Simulation summary

Q: What does r2SCAN+rVV10 give for the reaction Si-O + CH3OH → Si-OCH3 + H-O of one molecule with one Si-O bond in organosilicate glass (SiCOH) with CH3/Si = 1/3 (Si$_{30}$C$_{10}$O$_{55}$H$_{30}$ model) (at one typical 1.6 Å bond of the attacked SiO4 unit, leaving O shared by 2 Si with a bond angle of 147°, transition-state values) (remark: the glass is a bond-switching model; leaves out any barrier to the bond's final parting)?
A: The magnitude of the imaginary frequency with all other glass atoms fixed is 611 1/cm, the d(Si–O) between the attacked and leaving atoms is 1.91 Å, the d(Si–O) between the attacked atom and the O from the molecule is 1.79 Å, the interatomic distance between the reacting molecule's O and the migrating H is 1.26 Å and the r(leaving O···transferred H) is 1.15 Å.

Task: estimate the r2SCAN+rVV10 result for the reaction Zr-O + H2 → Zr-H + H-O of one molecule with one Zr-O bond in glassy Zr$_{2}$Al$_{2}$O$_{7}$ (barrier top at a typical 2.16 Å bond, attacked Zr 6-fold coordinated by O, leaving O bound to 1 Al and 2 Zr at 117° and 125° to the bond) (remark: a learned potential made the glass; other bonds change too; the attacked bond doesn't fully break).
Answer: magnitude of the imaginary frequency with all other glass atoms fixed 223 1/cm, d(Zr–O) between the attacked and leaving atoms 2.34 Å, internuclear distance r between the target zirconium and the molecule's hydrogen atom that attacks it 2.68 Å, internuclear distance r between the attacking and transferred H atoms of the molecule 1.00 Å and r(leaving O···transferred H) 1.15 Å

Task: estimate the r2SCAN+rVV10 result for the reaction Ge-Se + NH3 → Ge-NH2 + H-Se of one molecule with one Ge-Se bond in glassy GeSe$_{2}$ (at one 2.4 Å bond picked for a low product, with the attacked Ge bonded to 4 Se, and the leaving Se to 1 Se and 1 Ge at an angle of 108° to the bond, at the transition state) (remark: a learned potential made the glass; the highest of 2 saddles; a higher saddle may lie on the way).
Answer: magnitude of the imaginary frequency with all other glass atoms fixed 34 1/cm, d(Ge–Se) between the attacked and leaving atoms 3.20 Å, d(Ge–N) between the attacked atom and the N from the molecule 2.01 Å, interatomic distance between the reacting molecule's N and the migrating H 1.03 Å and r(leaving Se···transferred H) 2.86 Å

Q: What does r2SCAN+rVV10 give for the reaction Si-O + NH3 → Si-NH2 + H-O of one molecule with one Si-O bond in glassy Y$_{2}$Si$_{2}$O$_{7}$ (at one 1.61 Å bond picked for a low transition state, with the attacked Si bonded to 4 O, and the leaving O to 1 Si and 2 Y at angles of 88° and 141° to the bond, at the transition state) (remark: a learned potential made the glass; other bonds change too; the highest of 2 saddles; the attacked bond doesn't fully break)?
A: The magnitude of the imaginary frequency with all other glass atoms fixed is 78 1/cm, the d(Si–O) between the attacked and leaving atoms is 1.74 Å, the d(Si–N) between the attacked atom and the N from the molecule is 2.45 Å, the interatomic distance between the reacting molecule's N and the migrating H is 3.25 Å and the r(leaving O···transferred H) is 0.99 Å.